crystal, method, calculated smallest direct gap [eV]
dolomite-type B2BaO6Sn, DFT-HSE06, 5.99